compound  symmetry  system  method  remark  result
Zr on W's site beside an adatom of H in free-standing monolayer 2H-WS2  -  -  r2SCAN+rVV10  depends on the cell's size; the same atoms are lower as another defect; such values missed their lab check  (+/0) level relative to the valence band maximum -0.22 eV; (+/0) level's depth below the conduction band minimum 2.19 eV; (+1/0) charge transition level relative to the vacuum level -6.17 eV
GeSi3  P-4m2  interstitial Ti, an ordered alloy  r2SCAN with HSE06 band edges  not converged with the cell's size; a lower state may be missing; less sure for a partly filled d or f shell; this method missed its lab check  (+/0) level relative to the valence band maximum 0.86 eV; (+/0) level's depth below the conduction band minimum 0.06 eV